First-principles data

When an In atom (bonded to 5 O; 3.59 Å from the defect) at an O vacancy (charge 0; the missing O was bonded to 1 In, 1 Ga and 2 Zn; nearest metals In at 1.7 Å, Zn at 1.9 Å, Zn at 2.2 Å, Ga at 2.6 Å and In at 3.6 Å) in amorphous In-Ga-Zn oxide (In:Ga:Zn = 3:2:1) is calculated with HSE06 on r²SCAN geometries (remark: such values missed their lab check, which had only other elements; a learned potential made the glass; includes a lasting rearrangement of the glass), the quadrupole coupling C_Q of ¹¹⁵In is -197 MHz.